First-principles data

We ran PBEsol on La2YB6 (space group R-3m) and found that its polycrystalline longitudinal sound velocity is 6.526 km s⁻¹, its polycrystalline transverse sound velocity is 3.927 km s⁻¹ and its θD from the mean sound velocity is 550.9 K. When O3PbSi (space group Pm-3m) is calculated with r2SCAN, the polycrystalline longitudinal sound velocity is 6.635 km s⁻¹, the polycrystalline transverse sound velocity is 3.797 km s⁻¹ and the θD from the mean sound velocity is 578.6 K.